{"compound": "CuIrZr4", "space_group": "P4/mmm", "method": "r2SCAN", "avg. Im ε_inter for λ from 800 to 2500 nm": 49}